DFT results

Task: estimate the r2SCAN result for a (1 1 0)-oriented surface of cubic La₃Sc₂Ga₃O₁₂ (lanthanum scandium gallium garnet) in Ia-3d, no. 230 (remark: may be polar).
Answer: E_surf 1.63 J/m2

Q: What does r2SCAN give for Li3SbS4 in Pmn21?
A: The net spin moment is 0.00 μ_B/atom.

Task: estimate the r2SCAN result for orthorhombic Sr(N₃)₂ (strontium azide) in Fddd, no. 70.
Answer: r2SCAN high-frequency relative permittivity 2.78

Task: estimate the r2SCAN result for rhombohedral GdBiTe₃ in R3m, no. 160.
Answer: rigidity modulus 15 GPa and Young modulus 36 GPa

Q: What does r2SCAN+rVV10 give for trigonal MnPt₂Se₆ in P-31m, no. 162 (temperature: 300)?
A: The four-phonon (4ph) share of scattering among the phonons responsible for heat transport at 300 K from the Peierls–Boltzmann equation in r2SCAN is 4.0 % and the mean free path above which phonons carry half of the heat at 300 K (Boltzmann transport, r²SCAN) is 68.3 nm.

Q: What does r2SCAN give for orthorhombic CaLaCu₄ in Immm, no. 71?
A: The rigidity modulus is 18 GPa and the Young modulus is 49 GPa.

Q: What does r2SCAN give for tetragonal Li₂SnGeS₄ in I-42m, no. 121?
A: The conduction-band density of states effective mass is 1.83 m₀, the hole DOS mass is 2.56 m₀, the closest approach in energy of the next band to the lowest conduction band in the vicinity of the CBM is 0.38 eV, the effective electron mass mn* in the direction of lowest mass is 0.30 m₀, the largest principal value of the conduction-band effective mass tensor is 0.91 m₀ and the energy separation between the CBM and the opposite-spin conduction band edge is 0.00 eV.

Task: estimate the r2SCAN result for Hf3SnO in Cmcm.
Answer: calculated electronic band gap 0.00 eV

Q: What does HSE06+D3 give for Ge5Te6 in R-3m?
A: The mass density is 6.72 g cm⁻³ and the ΔE vs. competing phases is 6 meV per atom.

Task: estimate the r2SCAN, with independent particles result for monoclinic Bi₅Cu₄S₁₀ in C2/m, no. 12.
Answer: film extinction coefficient at 365 nm 2.17 and film refractive index at 365 nm 3.26

Task: estimate the r2SCAN result for trigonal NaZr₃Te₆ in P-31m, no. 162.
Answer: rigidity modulus 15 GPa and Young modulus 36 GPa

Q: What does Boltzmann equation in PET-MAD, on a structure that the potential relaxed and DFT didn't give for monoclinic MgP₂O₆ (magnesium metaphosphate) in C2/c, no. 15 (temperature: 300)?
A: The mean LTC at 300 K (phonon Boltzmann equation, machine-learned force field) is 7.47 W/m-K, the Boltzmann-transport lattice thermal conductivity κl along the poorest-conducting direction at 300 K from a machine-learned force field is 3.92 W/m-K, the isotopically pure mean κL at 300 K (MLIP, BTE) is 7.50 W/m-K, the average phonon linewidth-to-frequency ratio at 300 K from the Boltzmann transport equation with a machine-learned interatomic potential is 1.42 %, the off-diagonal share of the lattice thermal conductivity at 300 K in an MLIP-based BTE calculation is 5.10 % and the MLIP-BTE ratio of four-phonon to total scattering for heat-conducting modes at T = 300 K is 13.8 %.